Simulation summary

Compound & Symmetry & System & Functional & Remark & Result \\
\hline
ZnInGaO4 & R3m & vacancy on In's site, ordered model, charge -3, no free-carrier scattering, 1e20 defects/cm³ & PBEsol (partly with r2SCAN force constants) + T-matrix and Boltzmann transport & the same calculation in r2SCAN missed its lab check on dopants that give free carriers; the defect's scattering is probably a little low; the real, disordered material conducts heat much less well; a lower structure may have been missed; this charge state may not be the stable one & κ_L (⊥ c, 300 K) 16.4 W/m-K; phonon thermal conductivity parallel to the c-axis at T = 300 K 14.0 W/m-K \\
monoclinic hafnium oxide & P2₁/c & Ru(Hf) defect, charge -1, spin 1/2, about C1 symmetry, nucleus: O with 3 Hf at 2.08 to 2.13 Å, 2.66 Å from the atom with the most spin & HSE06 & - & isotropic ¹⁷O hyperfine constant A_iso -25.5 MHz; b(¹⁷O) in A∥ = a + 2b -6.75 MHz; ¹⁷O C_Q 1.49 MHz; η 0.47; Voronoi spin population of the atom 0.044 electrons; integrated s spin density inside the atomic PAW sphere 0.003 electrons \\
amorphous TiO₂ surface bearing 4.1 OH groups per nm² & - & reaction HfI4 → HfI3* + I*, 1.46 nm² cell & r2SCAN+rVV10 & one patch of a glass that a learned potential made & Hf–O separation at the saddle point for the bond that forms 2.04 Å; I–Ti separation at the saddle point for the bond that forms 2.74 Å; d_TS(Hf–I) of the bond cleaved in the reaction 3.89 Å; lower bound for the imaginary normal-mode frequency of the first-order saddle point 21 1/cm \\
bare W(110) & - & WCl5 adsorbed on a full inhibitor layer of aniline (bound by aniline → C6H6N* + ½ H2; 2.0 per nm²), 1.48 nm² cell, gas at 10 Pa & transition-state theory on optB88-vdW//r2SCAN+rVV10 & not checked against measurements; the inhibitors move aside, over an unknown barrier; with estimated vibrations & log10(θ) at adsorption-desorption equilibrium for the intact molecule, 400 °C, reactions ignored 0.0 \\
clean Mo(110) & - & reaction Mo(PhEt)2 → Mo(PhEt)* + PhEt* (Mo(PhEt)2 = bis(ethylbenzene)molybdenum) at a full inhibitor layer of butylphosphonic acid (bound by BuPO3H2 → PC4H10O3* + ½ H2; 5.9 per nm²), 1.54 nm² cell, gas at 10 Pa & transition-state theory on rev-vdW-DF2//r2SCAN+rVV10 & not checked against measurements; a structure isn't fully relaxed; a surface atom is drawn up, over an unknown barrier; from a constrained structure, not a true saddle; its electronic state is in doubt; with estimated vibrations & log10 of the first-order rate constant for reaction of the adsorbed species, in s⁻¹, at 250 °C -72.2 \\
elementary step cyclo[C(C(C)(CH₂))CHCHCCHCH]* -> cyclo[C(C(C)(CH))CHCHCCHCH]* + H* on the Ru(101̄1) surface & - & - & r2SCAN+rVV10//rev-vdW-DF2 & not checked against measurements & surface reaction energy ΔE, each adsorbate in its own cell -0.10 eV \\
β-Ga₂O₃(010) slab with a fluorinated surface holding 11.6 F per nm² & - & ligand transfer F* + HCl → Cl* + HF, which hands Cl to a top Ga atom (originally bonded to 3 F and 2 O), 1.37 nm² cell & r2SCAN+rVV10 & not checked against measurements; the surface is metastable, as it has a lower form & initial-state adsorption energy E_ads (negative values indicate binding) -0.73 eV; reaction energy ΔE = E(separated products) − E(separated reactants) -0.38 eV; energy of the adsorbed product state with respect to the separated reactants -1.54 eV; energy change on desorption of the gaseous product 1.16 eV \\
amorphous phase of In-Ga-Zn-O with 4:1:1 cation stoichiometry & - & Ga atom (neighbours O at 1.82, 1.82, 1.84 and 1.96 Å; nearest metal Zn at 2.95 Å; 2.44 Å from the defect) at interstitial H (charge +1; as a hydroxyl; nearest metals Ga at 2.4 Å, In at 2.7 Å, In at 2.7 Å, Ga at 2.9 Å and Ga at 3.1 Å) & r²SCAN & not checked against measurements; a learned potential made the glass; without the cell's charged background, about 0.2 eV higher per unit of positive charge; with the core hole its sign may differ & initial-state Ga 1s core-level shift (CLS) from the mean Ga binding energy in the defect-free film 0.26 eV; ΔE_B(Ga 1s, initial state) with respect to the same site in the defect-free cell 0.54 eV \\
Q³ α-cristobalite SiO₂(101) surface (4.9 SiOH nm⁻²) & - & band of the bend of OH bonded to Si (the higher in wavenumber of 2 such; one mode per cell) at the reacting site after the step O-H* + SiH3(NiPr2) → O-SiH3* + HNiPr2, 1.6 nm² cell & r2SCAN+rVV10 & such values missed their lab check in r2SCAN+rVV10; the product may have lower forms; less sure, as it couples to atoms that were held & harmonic frequency ω 891 1/cm; ν̃_harm with H replaced by ²H 656 1/cm \\
Zn and Ge co-doped wurtzite GaN (8.33% and 8.33% of cation sites, respectively) & - & stress-free, one quasi-random Ga40Zn4Ge4N48 cell, single domain & PBEsol & not checked against measurements & piezoelectric constant e33 0.72 C/m2; piezoelectric constant e31 -0.43 C/m2; piezoelectric constant e15 -0.28 C/m2; clamped-film piezoelectric coefficient e31,f -0.61 C/m2 \\
a-Si₃N₄ with 4.3 NH₂/nm² and 4.3 NH/nm² & - & reaction [C2H3O2]* + Hf(OtBu)4 → OtBu* + [C2H3O2]Hf(OtBu)3 (Hf(OtBu)4 = tetrakis(tert-butoxo)hafnium) at a full inhibitor layer of acetic acid (bound by AcOH + NH2* → C2H3O2* + NH3; 4.3 per nm²), 1.16 nm² cell, gas at 10 Pa & transition-state theory on r2SCAN+rVV10 & not checked against measurements; a higher saddle may lie on the way; crowded by its periodic images; from a constrained structure, not a true saddle; its edge-sharing tetrahedra may be unusually reactive; one patch of a glass that a learned potential made; the slab has a lower form; with estimated vibrations & log10 of the pre-exponential factor for the reaction from the adsorbed state in s⁻¹ at 250 °C 10.0; log10 of the first-order rate constant for reaction of the adsorbed species, in s⁻¹, at 250 °C -15.5 \\
Si(111) whose top-layer Si atoms each carry one H & - & etch step (*Si)2SiCl2 + HCl(g) → (*Si)SiCl3 + *SiH (HCl breaking the Si-Si back bond; once the site has reacted with 1 HCl), 1.15 nm² cell & transition-state theory on ωB97M-V//r2SCAN+rVV10 & r2SCAN+rVV10 missed its lab check on barriers & base-10 logarithm of the forward rate per unoccupied site in s⁻¹, from the gas at 1 Torr, 25 °C -27.3; base-10 logarithm of the forward rate per unoccupied site in s⁻¹, from the gas at 1 Torr, 250 °C -14.3; base-10 logarithm of the forward rate per unoccupied site in s⁻¹, from the gas at 1 Torr, 600 °C -7.3; log10(k/s⁻¹) from the adsorbed state at 25 °C -20.9; log10(k/s⁻¹) from the adsorbed state at 250 °C -6.9 \\
oxidative addition reaction RhCl(CO)₂ + CH₃OH → RhH(CH₃O)Cl(CO)₂ in the gas phase & - & - & ωB97M-V//ωB97X-D3(BJ) & - & transmission coefficient κ (Eckart tunneling, highest TS, 100 °C) 2; transmission coefficient κ (Eckart tunneling, highest TS, 200 °C) 1.5; transmission coefficient κ (Eckart tunneling, highest TS, 300 °C) 1.3; transmission coefficient κ (Eckart tunneling, highest TS, 400 °C) 1.2 \\
non-polar orthorhombic (Pbcn) HfO2 with Ca on 3.12% of the cation sites, compensating vacancies on 1.56% of the O sites and uncompensated vacancies on 1.56% of the O sites & - & stress-free, one quasi-random Hf31CaO62 cell & HSE06 on r2SCAN+rVV10 geometries & not checked against measurements & computed VBM–CBM gap (counting any defect levels) 2.36 eV \\
Se vacancy with added 2 H near the interface of amorphous HfO2 on monolayer WSe2 & - & 1.6 Å into the monolayer WSe2 from interface 1 & HSE06+D3(BJ) & one site in one model; this method missed its lab check & E_t − E_V (+2/+1, ML WSe₂) 0.36 eV; E_t − E_V (+1/0, ML WSe₂) 0.65 eV; E_t − E_V (0/-1, ML WSe₂) 1.10 eV \\
gaseous CH2=CF & - & name: 1-fluorovinyl radical & PBE0-D3(BJ)//ωB97X-D3(BJ) & not checked against measurements & vertical ionization potential 10.51 eV; E(neutral) − E(anion) with both at the neutral equilibrium geometry 0.62 eV; anion VDE 2.02 eV \\
amorphous phase of In-Ga-Zn-O with 1:3:6 cation stoichiometry & - & Ga atom (bonded to 4 O; 3.76 Å from the defect) at an O vacancy holding one H (charge -1; as H on metal; the missing O was bonded to 2 Ga and 1 Zn; nearest metals Ga at 1.8 Å, Zn at 2.0 Å, Ga at 2.4 Å, Zn at 2.5 Å and Zn at 3.1 Å) & LAK on r2SCAN geometries & such values missed their lab check; a learned potential made the glass; it may ionize in a larger cell; metals trap two of the electrons, and in HSE06 such forms are almost never as stable as charge +1 & nuclear quadrupole coupling constant C_Q of ⁷¹Ga -29.8 MHz \\
the gas-phase dissociative electron attachment e⁻ + As(NH2)3 → As(NH2)2⁻ + NH2 & - & - & CCSD(T)//ωB97X-D3(BJ) & not checked against measurements & thermochemical reaction threshold ΔE(0 K) 2.37 eV \\
the reaction SiH3N(C(CH3)(NCH3))(CH3)* → SiH2N(C(CH3)(NCH3))(CH3)* + H* on Si-terminated CoSi2(111) & - & - & harmonic transition-state theory on rev-vdW-DF2 & this method missed its lab check on barriers; the saddle is mainly another motion than the bond's breaking & log10 k_f(200 °C) in s⁻¹ 7.8; log10 k_f(300 °C) in s⁻¹ 8.5; log10 k_f(400 °C) in s⁻¹ 9.1; log10 of the reverse reaction rate per site in s⁻¹ at unit coverages and 300 °C -4.7; log10 of the reactive uptake coefficient per gas-surface collision at T = 300 °C -1.7 \\
amorphous Al2O3 with 7.2 OH per nm² & - & reaction [C5H7O2]* + MoO2Cl2 → Cl* + [C5H7O2]MoO2Cl* at a full inhibitor layer of acetylacetone (enol) (bound by Hacac + OH* → C5H7O2* + H2O; 3.6 per nm²), 1.11 nm² cell & rev-vdW-DF2//r2SCAN+rVV10 & not checked against measurements; a product has no bond to the surface, and might desorb; one patch of a glass that a learned potential made; the slab has a lower form & ΔE, separated reactants → adsorbed products -1.06 eV \\
gaseous NFBr2⁺ & - & doublet, cation of: dibromofluoroamine & ωB97X-D3(BJ) & - & vibrational wavenumber in the harmonic approximation (mode 1 out of 6, lowest first) 138 1/cm; vibrational wavenumber in the harmonic approximation (mode 2 out of 6, lowest first) 196 1/cm; vibrational wavenumber in the harmonic approximation (mode 3 out of 6, lowest first) 333 1/cm; vibrational wavenumber in the harmonic approximation (mode 4 out of 6, lowest first) 442 1/cm; vibrational wavenumber in the harmonic approximation (mode 5 out of 6, lowest first) 898 1/cm; vibrational wavenumber in the harmonic approximation (mode 6 out of 6, lowest first) 1142 1/cm \\
the gas-phase dissociative ionization e⁻ + ZnCl2(NCMe) → ZnCl(NCMe)⁺ + Cl + 2 e⁻ & - & NCMe: acetonitrile & ωB97M-V//ωB97X-D3(BJ) & not checked against measurements & thermochemical reaction threshold ΔE(0 K) 10.38 eV \\
clean Cu(111) & - & reaction RuO4 → RuO3* + O* at a full inhibitor layer of pivalic acid (bound by tBuCOOH → C5H9O2* + ½ H2; 3.4 per nm²), 1.48 nm² cell & rev-vdW-DF2//r2SCAN+rVV10 & not checked against measurements; the inhibitors move aside, over an unknown barrier & ΔE, separated reactants → adsorbed products -1.77 eV \\
θ-CuAl₂ with Co substituted on Al sites at the (112)[11̄0] symmetric tilt grain boundary & - & one solute atom per 0.83 nm² & r²SCAN & not checked against measurements; a lower, rearranged form isn't counted; the fracture surfaces are metastable & Rice-Wang embrittlement energy per solute atom, signed negative for embrittlers and positive for cohesion enhancers, solute not redistributed after cleavage 0.83 eV; ΔW_sep per unit area, no solute redistribution after cleavage 0.16 J/m^2; surface segregation energy from a substitutional site in bulk CuAl₂, solute left at its as-cleaved site (negative if bound) -0.25 eV \\